compound	symmetry	case	theory	result
BaGe0.5Si0.5O3	P212121	statistically disordered mixed crystal	r²SCAN	enthalpy of mixing 2.9 meV per atom; regular solution parameter Ω 0.059 eV per shared site; density 4.72 g/cc; V/V_Vegard − 1 0.0 %
Na2 O7 Sb4	C2/c	magnesium atom occupying a sodium lattice site (MgNa), in the growth regime where the defect forms most readily	r2SCAN with HSE06 band edges	E_form at the VBM (q = +1) -1.07 eV; E_form at the VBM (q = 0) 1.78 eV; E_form at the VBM (q = -1) 5.36 eV
Nb3.75Ta1.25Si3	I4/mcm	statistically disordered mixed crystal	r²SCAN	enthalpy of mixing -1.2 meV per atom; regular solution parameter Ω -0.010 eV per shared site; density 8.54 g/cc; V/V_Vegard − 1 0.0 %
Al2 B2 Ca1 O7	R-3c	fluorine atom occupying an oxygen lattice site (FO), site 6a: 0 0 0.25	HSE	transition level ε(+1/−1) measured from the VBM 5.38 eV; transition level ε(+1/−1) measured down from the CBM 1.21 eV